| compound | case | theory | remark | standard deviation of the full EPR spectrum due to In, Ga and H hyperfine splittings [mT] | square root of the second central moment of the full EPR spectrum due to In, Ga and H hyperfine interactions without the nucleus contributing most [mT] | effective fraction of the ~170-atom cell over which the spin is delocalised (participation ratio) |
|---|---|---|---|---|---|---|
| InGaZnO4 (amorphous, quench rate = 3 K/ps) | interstitial H (charge 0; as H on metal; nearest metals Zn at 1.7 Å, Ga at 2.1 Å, Ga at 2.6 Å, In at 2.9 Å and In at 3.3 Å) | LAK on r²SCAN geometries | not checked against measurements; a learned potential made the glass; the structure isn't a minimum in HSE06; this form is never the stable one in HSE06 | 16.1 | 7.7 | 0.044 |